crystal & case & method & remark & core-level Ru 3d5/2 binding energy (from the Fermi level, calibrated to one measured line) [eV] & core-level Ru 3d5/2 binding-energy shift (relative to the substrate's own line) [eV] & initial-state part of the Ru 3d5/2 shift (relative to the substrate's own line) [eV] & final-state (screening) part of the Ru 3d5/2 shift (relative to the substrate's own line) [eV] \\
\hline
bare Ru(0001) & surface Ru atom (bonded to 9 Ru, and to Cl of the adsorbate; level with the adsorbate-free surface's top heavy atom; one of 4 alike) beside intact adsorbed MoCl5, coverage 0.99 per nm² & r²SCAN ΔSCF on r²SCAN+rVV10 geometries & its lab check passed, but had no case like this & 279.67 & -0.33 & -0.28 & -0.05 \\